| formula | symmetry | theory | permittivity at 633 nm (ε1) | permittivity at 633 nm (ε2) |
|---|---|---|---|---|
| Sb₅Si₃Zr₄ | P4̄m2, No. 115 | r2SCAN meta-GGA | 17 | 21 |
| Ir₂NiTi | P4/mmm, No. 123 | r2SCAN meta-GGA | 13 | 42 |
| SSc | P6₃/mmc, No. 194 | r2SCAN meta-GGA | -9.2 | 8.2 |
| Y2Rh5AlB2 | P4/mbm | r2SCAN meta-GGA | 5.4 | 18 |
| Br₉CaCs₃In₂ | P3̄m1, No. 164 | r2SCAN+rVV10 | 2.4 | 0.95 |
| Ga₉Ni₂Sr₃ | Immm, No. 71 | r2SCAN meta-GGA | -0.60 | 21 |
| LaPdSn₂ | P2₁/m, No. 11 | r2SCAN meta-GGA | 1.4 | 18 |
| MgCo2Ge | Fm-3m | r2SCAN meta-GGA | 0.61 | 22 |
| ErGa | Cmcm, No. 63 | r2SCAN meta-GGA | 2.4 | 15 |
| AlAu₂Mg | Fm3̄m, No. 225 | r2SCAN meta-GGA | -25 | 31 |
| CIn₂OZr₄ | P3̄m1, No. 164 | r2SCAN meta-GGA | 1.1 | 17 |
| CMn₃P | Cmcm, No. 63 | r2SCAN meta-GGA | 1.3 | 22 |
| In₃Mg₄Rh | P4/mmm, No. 123 | r2SCAN meta-GGA | -22 | 16 |
| Ag₂AlMg₆ | Immm, No. 71 | r2SCAN meta-GGA | -29 | 17 |
| Mg₂PdSi | R3m, No. 160 | r2SCAN meta-GGA | -0.12 | 11 |
| In₄IrNiSr₂ | Amm2, No. 38 | r2SCAN meta-GGA | -2.6 | 14 |
| NiRh₅Y₆ | Cmmm, No. 65 | r2SCAN meta-GGA | -4.8 | 9.3 |
| CCo₄Ga₂Mn₂ | I4/mmm, No. 139 | r2SCAN meta-GGA | 11 | 19 |
| S₂Sc₅Se₅ | C2/m, No. 12 | r2SCAN meta-GGA | 9.1 | 0.79 |
| Ba₂IrPtSr₆ | Fm3̄m, No. 225 | r2SCAN meta-GGA | -0.03 | 12 |
| Cu₂Ni₃Zn₂ | C2/m, No. 12 | r2SCAN meta-GGA | -8.9 | 20 |
| Mg₅Zn₃ | I4/mcm, No. 140 | r2SCAN meta-GGA | -31 | 15 |
| Sc2AlGe2 | C2/m | r2SCAN meta-GGA | 2.6 | 21 |
| TiMn3Ga2C2 | P3m1 | r2SCAN meta-GGA | 7.7 | 25 |